1. Cu2Ge (P4/nmm), (100) surface, 9.2 Å film: HISS density of states within about 0.2 eV of the Fermi level 0.387 states/eV per atom
2. Pt2Cu, (001) film, about 11 Å thick: DFT-PBEsol density of states within about 0.2 eV of the Fermi level 1.443 states/eV per atom
3. Pd6Cu5Ge (Cmmm), (010) surface, 18.9 Å film: DFT-HSE06 (remark: doubtful) density of states within about 0.2 eV of the Fermi level 0.229 states/eV per atom
4. Zr₄N₅ (I4/m), (100) facet, d_slab = 7.2 Å: DFT-HSE06 density of states within about 0.2 eV of the Fermi level 0.140 states/eV per atom
5. Mg2Rh3In (Cmmm): r2SCAN+D3(BJ) density of states within about 0.2 eV of the Fermi level 0.362 states/eV per atom
6. FrZnBi (P6̄m2): DFT-r2SCAN density of states within about 0.2 eV of the Fermi level 0.067 states/eV per atom
7. CaIrPtSi2 (P4/nmm), (100) surface, 8.2 Å film: DFT-r2SCAN density of states within about 0.2 eV of the Fermi level 0.489 states/eV per atom
8. Y₂CuSe (Cmcm), (100) facet, d_slab = 3.9 Å: r2SCAN+D3(BJ) density of states within about 0.2 eV of the Fermi level 1.023 states/eV per atom